Calculated properties

Interstitial O in cubic Y2O3 in Ia-3 (net spin 0 μB at charge 0 and 1 μB at charge -1, in a metastable form at charge 0) was studied in HISS (remark: a lower electronic state was found; one charge is never the lowest (negative U); one vibration describes it poorly; such values missed their lab check), where its Huang–Rhys factor for lattice relaxation after the charge-state change -1 → 0, evaluated in charge state 0 equals 71, its effective phonon frequency ħΩ for charge state 0 in the 0/-1 configuration coordinate diagram equals 50 meV and its effective phonon frequency ħΩ for charge state -1 in the 0/-1 configuration coordinate diagram equals 32 meV.
A surface Pt atom (bonded to H and 9 Pt; level with the adsorbate-free surface's top heavy atom; one of 6 alike) beside reacted GeH4 (split into GeH (on Pt) and 3 × H (on Pt)) on adsorbate-free Pt(111) (surface coverage 0.94 nm⁻²) was studied in RPBE ΔSCF on r²SCAN+rVV10 geometries (remark: its lab check passed, but had no case like this; other products may be lower), where its Pt 4f7/2 core-level binding energy (CLBE, Fermi-level reference, aligned to one measured peak) equals 70.89 eV and its XPS chemical shift of Pt 4f7/2 from the substrate component equals -0.17 eV.
the reaction Co(iPr-amd)2* → Co(iPr-amd)* + iPr-amd* on Si-terminated CoSi2(111) precovered with 2.0 N(CH3)2 per nm² (1.49 nm² cell, iPr-amd: N,N'-diisopropylacetamidinate) was studied in rev-vdW-DF2 (remark: this method missed its lab check on clean surfaces' barriers; a lower path may have been missed; only an estimate, as no saddle converged), where its forward activation barrier from the adsorbed reactant equals 0.64 eV and its E$_a$,app (from the gas-phase reactant) equals -0.73 eV.
Within rev-vdW-DF2, cyclo[C(CH$_2$CH$_3$)(SiCl$_2$)CHCHCHCH]* dissociating to (EtCp)* + SiCl$_2$* on the nickel/silicon-terminated NiSi(010) surface (axes b < a < c) (remark: this method missed its lab check) is found to have a forward activation barrier from the adsorbed reactant of 1.14 eV.